formula; system; method; remark; segregation energy from a substitutional site in bulk Rh (negative if bound) [eV]
Cl in the symmetric tilt Σ3(112)/[1-10] GB of fcc Rh; most stable interstitial site, one solute atom per 0.71 nm²; r²SCAN; this method missed its lab check; -0.18
Si segregant at the Ti-terminated Rh(111)/TiN(111) coincidence interface; substituting on the most compressed Rh site, one solute atom per 1.00 nm², matched at 16:13 surface cells, rotated by 13.9°, TiN strained by -0.4% and -0.4%; r²SCAN; "not checked against measurements; an idealized interface, with no sites tried inside the TiN"; 0.08